Calculations on FeSn2F6 [P-1] with r2SCAN+U+rVV10 yield a lattice vibrational free energy at 50 K of 37 meV per atom, a lattice vibrational free energy at 100 K of 33 meV per atom, a lattice vibrational free energy at 200 K of 16 meV per atom, a lattice vibrational free energy at 298 K of -12 meV per atom, a lattice vibrational free energy at 600 K of -139 meV per atom and a lattice vibrational free energy at 1000 K of -365 meV per atom.
With r2SCAN meta-GGA, we obtain for clinocervantite (SbO2) a lattice vibrational free energy at 50 K of 68 meV per atom, a lattice vibrational free energy at 100 K of 66 meV per atom, a lattice vibrational free energy at 200 K of 57 meV per atom, a lattice vibrational free energy at 298 K of 41 meV per atom, a lattice vibrational free energy at 600 K of -45 meV per atom and a lattice vibrational free energy at 1000 K of -214 meV per atom.
With r2SCAN+rVV10, we obtain for Ba2Mn2Bi2O [P63/mmc, #194] a lattice vibrational free energy at 50 K of 25 meV per atom, a lattice vibrational free energy at 100 K of 19 meV per atom, a lattice vibrational free energy at 200 K of -7 meV per atom, a lattice vibrational free energy at 298 K of -44 meV per atom, a lattice vibrational free energy at 600 K of -201 meV per atom and a lattice vibrational free energy at 1000 K of -468 meV per atom.
With r2SCAN+rVV10, we obtain for ZnGeF4 [P-1, #2] a lattice vibrational free energy at 50 K of 45 meV per atom, a lattice vibrational free energy at 100 K of 42 meV per atom, a lattice vibrational free energy at 200 K of 27 meV per atom, a lattice vibrational free energy at 298 K of 3 meV per atom, a lattice vibrational free energy at 600 K of -112 meV per atom and a lattice vibrational free energy at 1000 K of -322 meV per atom.
Calculations on K2NaInCl6 [P21/c] with r2SCAN+rVV10 yield a lattice vibrational free energy at 50 K of 25 meV per atom, a lattice vibrational free energy at 100 K of 20 meV per atom, a lattice vibrational free energy at 200 K of -4 meV per atom, a lattice vibrational free energy at 298 K of -38 meV per atom, a lattice vibrational free energy at 600 K of -189 meV per atom and a lattice vibrational free energy at 1000 K of -448 meV per atom.
Calculations on Y3O2(SeO3)2Cl [Pnma, #62] with r2SCAN meta-GGA yield a lattice vibrational free energy at 50 K of 62 meV per atom, a lattice vibrational free energy at 100 K of 60 meV per atom, a lattice vibrational free energy at 200 K of 48 meV per atom, a lattice vibrational free energy at 298 K of 29 meV per atom, a lattice vibrational free energy at 600 K of -66 meV per atom and a lattice vibrational free energy at 1000 K of -248 meV per atom.
Calculations on Pr3Au3Sb4 [I-43d, #220] with r2SCAN+rVV10 yield a lattice vibrational free energy at 50 K of 18 meV per atom, a lattice vibrational free energy at 100 K of 11 meV per atom, a lattice vibrational free energy at 200 K of -17 meV per atom, a lattice vibrational free energy at 298 K of -58 meV per atom, a lattice vibrational free energy at 600 K of -226 meV per atom and a lattice vibrational free energy at 1000 K of -509 meV per atom.
With r2SCAN+rVV10, we obtain for ScInTe3 [Cmc21] a lattice vibrational free energy at 50 K of 20 meV per atom, a lattice vibrational free energy at 100 K of 13 meV per atom, a lattice vibrational free energy at 200 K of -15 meV per atom, a lattice vibrational free energy at 298 K of -55 meV per atom, a lattice vibrational free energy at 600 K of -221 meV per atom and a lattice vibrational free energy at 1000 K of -502 meV per atom.